Simulation summary

Pa-3 CuS2(100) on I-42m Cu2ZnGeSe4(001) by r2SCAN+rVV10 with HSE06 band edges (remark: this method failed a lab check: a barrier's change between two metals on one substrate) => φ$_{Bn}$ 0.45 eV, φ$_{Bp}$ 0.34 eV
aluminum replacing silicon at the interface of TiN(111) with 4H-SiC(0001), 3.05·10¹⁴ at./cm² by HSE06 (remark: the Fermi level reaches a band edge; the cell has a built-in field; an idealized interface; the same calculation in r2SCAN failed its lab check on Si and Ge) => electron Schottky barrier height 3.11 eV, SBH for holes 0.02 eV